First-principles data

* a single Ir adatom at an A step (with a square microfacet), with Mg in every second site of its edge, of Ir(111): transition-state theory on RPBE with r2SCAN+rVV10's prefactor (remark: the same calculation in r2SCAN+rVV10 missed its lab check on barriers; the adatom is metastable, as it's lower once it enters or rearranges the surface; the added element's arrangement is assumed) rate per path of hopping along the step's foot (25 °C) 2.2e-10 s⁻¹, rate per path of hopping along the step's foot (100 °C) 6.4e-06 s⁻¹, rate per path of hopping along the step's foot (250 °C) 0.79 s⁻¹, rate per path of hopping along the step's foot (400 °C) 520 s⁻¹
* a single Mo adatom at an A step (with a square microfacet) of Rh(111): transition-state theory on PBEsol (remark: the same calculation in r2SCAN+rVV10 missed its lab check on barriers; the adatom is metastable, as it's lower once it enters or rearranges the surface) rate per path of hopping along the step's foot (25 °C) 0.014 s⁻¹, rate per path of hopping along the step's foot (100 °C) 11 s⁻¹, rate per path of hopping along the step's foot (250 °C) 23000 s⁻¹, rate per path of hopping along the step's foot (400 °C) 1.6e+06 s⁻¹
* a single Rh adatom at a B step (with a triangular microfacet) of Cu(111): transition-state theory on PBEsol with r2SCAN+rVV10's prefactor (remark: the same calculation in r2SCAN+rVV10 missed its lab check on barriers; the adatom is metastable, as it's lower once it enters or rearranges the surface) rate per path of hopping along the step's foot (25 °C) 79000 s⁻¹, rate per path of hopping along the step's foot (100 °C) 2.5e+06 s⁻¹, rate per path of hopping along the step's foot (250 °C) 1.3e+08 s⁻¹, rate per path of hopping along the step's foot (400 °C) 1.1e+09 s⁻¹
* isolated Mo adatom at a close-packed step of the Mo(110) surface: transition-state theory on r2SCAN+rVV10 (remark: this method missed its lab check on barriers; the slab's magnetism may be an artefact) rate per path of hopping along the step's foot (25 °C) 24 s⁻¹, rate per path of hopping along the step's foot (100 °C) 4000 s⁻¹, rate per path of hopping along the step's foot (250 °C) 1.4e+06 s⁻¹, rate per path of hopping along the step's foot (400 °C) 3.5e+07 s⁻¹
* a single Ru adatom at a B step (with a triangular microfacet), with Si in every third site of its edge, of Ru(0001): transition-state theory on RPBE with PBEsol's prefactor (remark: the same calculation in r2SCAN+rVV10 missed its lab check on barriers; functionals disagree on its spin; the added element's arrangement is assumed) rate per path of hopping along the step's foot (25 °C) 40 s⁻¹, rate per path of hopping along the step's foot (100 °C) 5400 s⁻¹, rate per path of hopping along the step's foot (250 °C) 1.5e+06 s⁻¹, rate per path of hopping along the step's foot (400 °C) 3.2e+07 s⁻¹